Crystal & Space group & Case & Theory & Result \\
\hline
YHfGe & P4/nmm, no. 129 & Ti_{Hf} defect, 1 out of 8 & PBEsol & density of electronic states g(E) within roughly 0.4 eV on either side of the Fermi level 0.837 states/eV per atom \\
CoAu2Ga2 & P3m1, no. 156 & - & vdW-DF-cx & density of electronic states g(E) within roughly 0.4 eV on either side of the Fermi level 0.727 states/eV per atom; spin polarisation in the vicinity of the Fermi level -39.76 %; maximum spin magnetic moment on a single atom 0.890 Bohr magnetons \\
Ag2ZnAsS4 & I-4, no. 82 & neutral Ag_{As} defect, 32-atom supercell & HSE06 & density of electronic states g(E) within roughly 0.4 eV on either side of the Fermi level 0.163 states/eV per atom \\
ScHCl & R-3m, no. 166 & neutral V_{H} defect, 24-atom supercell & optB88-vdW & density of electronic states g(E) within roughly 0.4 eV on either side of the Fermi level 0.146 states/eV per atom \\
La2PtNi4Sb3 & C222, no. 21 & As_{Sb} defect (5-fold site), 1 out of 9 & PBEsol & density of electronic states g(E) within roughly 0.4 eV on either side of the Fermi level 0.708 states/eV per atom \\
Sc4BiS3 & Pmmm & - & HSE06 & density of electronic states g(E) within roughly 0.4 eV on either side of the Fermi level 0.387 states/eV per atom \\
LaRh2P2 & Cmme & Hf substituting for La, 1 in 6 & optB88-vdW & density of electronic states g(E) within roughly 0.4 eV on either side of the Fermi level 0.506 states/eV per atom \\
As3Se2 & R-3m, no. 166 & neutral V_{As} defect (3-fold site), 35-atom supercell & HSE06+D3(BJ) & density of electronic states g(E) within roughly 0.4 eV on either side of the Fermi level 0.300 states/eV per atom \\
ZrTa2 & Fd-3m, no. 227 & neutral V_{Ta} defect, 24-atom supercell & HSE03 & density of electronic states g(E) within roughly 0.4 eV on either side of the Fermi level 1.226 states/eV per atom \\
Ru2PtCuAl2 & P4/mmm & Ag substituting for Pt, 1 in 4 & r2SCAN+SOC & density of electronic states g(E) within roughly 0.4 eV on either side of the Fermi level 0.781 states/eV per atom \\
AuCuInSn3 & P3m1, no. 156 & - & vdW-DF3-opt2 & density of electronic states g(E) within roughly 0.4 eV on either side of the Fermi level 0.395 states/eV per atom \\
Rh2AgSi & P4/mmm, no. 123 & Ga_{Si} defect, 1 out of 8 & r2SCAN & density of electronic states g(E) within roughly 0.4 eV on either side of the Fermi level 0.472 states/eV per atom \\
Cd4SSe3 & C2/m, no. 12 & neutral V_{Se} defect (site 1 of 2), 32-atom supercell & HISS & density of electronic states g(E) within roughly 0.4 eV on either side of the Fermi level 0.102 states/eV per atom \\
Au2SnBi2 & P-1, no. 2 & Hg_{Au} defect (7-fold site), 1 out of 12 & SOGGA & density of electronic states g(E) within roughly 0.4 eV on either side of the Fermi level 0.459 states/eV per atom \\
Y3NiTe & P21/m & - & BEEF-vdW & density of electronic states g(E) within roughly 0.4 eV on either side of the Fermi level 0.939 states/eV per atom \\
CaCu4Si3 & P4/mmm, no. 123 & neutral V_{Ca} defect, 32-atom supercell & PBEsol & density of electronic states g(E) within roughly 0.4 eV on either side of the Fermi level 0.394 states/eV per atom \\
Pd2Au5Zn & Pbam, no. 55 & neutral V_{Pd} defect, 32-atom supercell & PBEsol & density of electronic states g(E) within roughly 0.4 eV on either side of the Fermi level 0.304 states/eV per atom \\
Ca2Pd3AgAs4 & P-4m2, no. 115 & - & PBEsol & density of electronic states g(E) within roughly 0.4 eV on either side of the Fermi level 0.350 states/eV per atom \\
ZrSi2 & C2/c, no. 15 & Mn_{Zr} defect, 1 out of 10 & HSE12s & density of electronic states g(E) within roughly 0.4 eV on either side of the Fermi level 0.176 states/eV per atom; spin polarisation in the vicinity of the Fermi level 4.25 %; total magnetic moment per cell 4.511 Bohr magnetons; maximum spin magnetic moment on a single atom 4.320 Bohr magnetons \\
Pd3Au2AgSn6 & C2/m, no. 12 & - & HSE06 & density of electronic states g(E) within roughly 0.4 eV on either side of the Fermi level 0.295 states/eV per atom \\
Ta4V2C3 & P3m1, no. 156 & - & MS-B86bl & density of electronic states g(E) within roughly 0.4 eV on either side of the Fermi level 0.385 states/eV per atom \\
LaZrGe & I4/mmm, no. 139 & Bi_{Ge} defect, 1 out of 10 & HSE06 & density of electronic states g(E) within roughly 0.4 eV on either side of the Fermi level 1.050 states/eV per atom \\
Ca2MgAg4Al3 & P-4m2, no. 115 & - & PBEsol & density of electronic states g(E) within roughly 0.4 eV on either side of the Fermi level 0.485 states/eV per atom \\
NiCo2S4 & Fd-3m, no. 227 & neutral V_{S} defect, 28-atom supercell & r2SCAN-L & density of electronic states g(E) within roughly 0.4 eV on either side of the Fermi level 0.668 states/eV per atom \\